| Formula | Symmetry | System | Functional | Remark | Result |
|---|---|---|---|---|---|
| NbCu2 | No. 139 | - | optB88-vdW | - | DOS near EF (about ±0.2 eV) 0.734 states/eV per atom; average Fermi velocity 5.457 10⁵ m/s |
| MgTi2N | No. 12 | - | MS0 | - | DOS near EF (about ±0.2 eV) 0.762 states/eV per atom; average Fermi velocity 2.434 10⁵ m/s |
| MoPd3 | No. 166 | - | r2SCAN | - | DOS near EF (about ±0.2 eV) 1.034 states/eV per atom; average Fermi velocity 3.791 10⁵ m/s; shear modulus (VRH average) 55.71 GPa; Young's modulus (Voigt–Reuss–Hill average) 153.4 GPa; single-crystal elastic constant C11 299.0 GPa; single-crystal elastic constant C12 212.4 GPa |
| Zr5Sn2C3 | No. 166 | - | optB86b-vdW | - | DOS near EF (about ±0.2 eV) 0.293 states/eV per atom |
| MnFeS2 | P-4m2 | -1% biaxial strain in the (001) plane | rev-vdW-DF2+SOC | not the ground state; doubtful: the run may have ended in a false, metastable or unconverged electronic or spin state | DOS near EF (about ±0.2 eV) 1.162 states/eV per atom; largest on-site spin moment 1.024 μ_B; magnitude of the largest atomic orbital magnetic moment 0.021 μ_B |
| Ta4AuC2As | No. 187 | under biaxial strain of -1.6% in the (0001) plane | r2SCAN+rVV10 | doubtful: the average over energy may be far from the value at the Fermi level itself, and can even change the other way | DOS near EF (about ±0.2 eV) 0.395 states/eV per atom |
| W | Fm-3m | - | PBEsol | - | DOS near EF (about ±0.2 eV) 1.287 states/eV per atom; average Fermi velocity 4.751 10⁵ m/s |
| NdNiAl2 | No. 63 | - | r2SCAN | - | DOS near EF (about ±0.2 eV) 0.598 states/eV per atom; spin polarization near the Fermi level 4.50 %; largest on-site spin moment 2.914 μ_B |
| VAu2 | Immm | - | optB88-vdW | not the ground state | DOS near EF (about ±0.2 eV) 1.080 states/eV per atom; average Fermi velocity 2.237 10⁵ m/s; spin polarization near the Fermi level 69.16 %; largest on-site spin moment 1.538 μ_B |
| Ni2RhAl5 | P2 | - | PBEsol | - | DOS near EF (about ±0.2 eV) 0.337 states/eV per atom |
| Pb3GeO | Pm-3m | on the lattice of Pb3SiO | HSE06 | - | DOS near EF (about ±0.2 eV) 0.173 states/eV per atom |
| AuZn5 | F-43m | - | PBEsol | - | DOS near EF (about ±0.2 eV) 0.333 states/eV per atom; energy relative to the Cmmm phase 66.75 meV atom⁻¹ |
| Mn2Fe5Ni | No. 99 | - | PBEsol | - | DOS near EF (about ±0.2 eV) 1.141 states/eV per atom; spin polarization near the Fermi level 15.93 %; largest on-site spin moment 2.628 μ_B |
| UBC | Cmcm | +1.6% biaxial strain in the (001) plane | PBEsol+SOC | - | DOS near EF (about ±0.2 eV) 1.431 states/eV per atom; strain energy per atom 8.809 meV atom⁻¹; ⟨σ∥⟩ (tension positive) 7.156 GPa |
| IrSnSe4 | No. 10 | - | HSE06+D3(BJ) | - | DOS near EF (about ±0.2 eV) 0.254 states/eV per atom |
| Ti6Ga2C | No. 225 | - | optPBE-vdW | - | DOS near EF (about ±0.2 eV) 1.253 states/eV per atom; spin polarization near the Fermi level -26.10 %; largest on-site spin moment 0.230 μ_B |